Simulation summary

initially bare α-quartz SiO2(0001), closed by siloxane bridges, after replacing 3.5 O per nm² by 2 F each, reaction O(surface) + 2 HF(g) → 2 F(surface) + H2O(g), 1.44 nm² cell / RPBE//r2SCAN+rVV10 (remark: not checked against measurements; a rebuilt layer, which a real surface needn't reach) / mean energy change of the reaction on going from 2.8 nm⁻² to this coverage -1.32 eV
ZrN(100) from a bare start, with 7.2 N per nm² substituted, each by 3 F, reaction N(surface) + 3/2 F2(g) → 3 F(surface) + 1/2 N2(g), 0.84 nm² supercell / RPBE//r2SCAN+rVV10 (remark: not checked against measurements; a rebuilt layer, which a real surface needn't reach) / mean ΔE_rxn from zero up to this coverage -10.34 eV
Ge(100)-(2×1):H (one H on each dimer atom) with 1.6 H per nm² replaced by Cl, reaction H(surface) + HCl(g) → Cl(surface) + H2(g), 1.28 nm² supercell / rev-vdW-DF2//r2SCAN+rVV10 (remark: r2SCAN+rVV10 missed its lab check on metals) / mean ΔE_rxn from zero up to this coverage -0.74 eV / mean energy change of the reaction on going from 0.8 nm⁻² to this coverage -0.77 eV
rearranged form of amorphous Si3N4 with F and NH, after adsorbing 5.2 HF per nm², reaction HF(g) → HF(surface, split or whole), 1.16 nm² supercell / HSE06//r2SCAN+rVV10 (remark: not checked against measurements; a rebuilt layer, which a real surface needn't reach; its edge-sharing tetrahedra may be unusually reactive; one patch of a glass that a learned potential made) / mean ΔE_rxn from zero up to this coverage -1.79 eV / mean energy change of the reaction on going from 3.4 nm⁻² to this coverage -0.93 eV
initially bare GaN(10-10), after adsorbing 12.2 Cl per nm², reaction Cl(g) → Cl(surface), 0.99 nm² cell / RPBE//r2SCAN+rVV10 (remark: not checked against measurements; a rebuilt layer, which a real surface needn't reach) / mean ΔE_rxn from zero up to this coverage -2.28 eV
RuAl (110) surface, bare before adsorption, with 16.0 × 10¹⁴ Cl atoms/cm² adsorbed, reaction HCl(g) → Cl(surface) + 1/2 H2(g), 1.00 nm² supercell / RPBE//r2SCAN+rVV10 (remark: r2SCAN+rVV10 missed its lab check; a rebuilt layer, which a real surface needn't reach; r2SCAN+rVV10's magnetism here may be an artefact) / mean ΔE_rxn from zero up to this coverage -0.53 eV
Cl-covered Pd(111) at a coverage of 1.3 Cl atoms/nm², starting from the clean surface, reaction Cl(g) → Cl(surface), 0.79 nm² supercell / rev-vdW-DF2//r2SCAN+rVV10 (remark: r2SCAN+rVV10 missed its lab check; its electronic state is in doubt; r2SCAN+rVV10's magnetism here may be an artefact) / mean ΔE_rxn from zero up to this coverage -3.26 eV
initially bare α-Al2O3(0001), after adsorbing 7.3 HF per nm², reaction HF(g) → HF(surface, split or whole), 1.37 nm² cell / rev-vdW-DF2//r2SCAN+rVV10 (remark: not checked against measurements; a rebuilt layer, which a real surface needn't reach) / mean energy change of the reaction on going from 5.1 nm⁻² to this coverage -1.75 eV